According to MEAM (force field), Mn2Fe5 (R-3m) (remark: without LO-TO splitting) has a top zone-centre optical mode of 247 cm⁻¹.
At the DFT-r2SCAN level, K2Cr2Al2O7 (P-3m1) shows a net magnetic moment μ of 0.00 Bohr magnetons per atom.
According to PET-OMAD-S (machine-learned potential), Ge3SiO8 (Cmmm) (+1% biaxial strain in the (001) plane) has a volume of 9.1 Å3/atom.
According to DFT (LDA), rock-salt magnesium oxide (remark: doubtful: it includes the strain energy of another functional's geometry) has a ΔHf of -3.15 eV atom⁻¹. When it is measured, the formation enthalpy is -603 kJ/mol (from combustion enthalpy of the element).